YZrAsS5 in P21, no. 4 by r2SCAN+rVV10 → volume 20.3 Å³/atom
Be4BP in I-4 by r2SCAN → magnetic moment per atom 0.00 Bohr magnetons per atom
CaAg2HfO4 in C2/m, no. 12 by r2SCAN → calculated Eg^dir 2.58 eV
Hf3Pd4Ge in Im-3m, no. 229 by r2SCAN-L → formation energy from the elements -0.40 eV/atom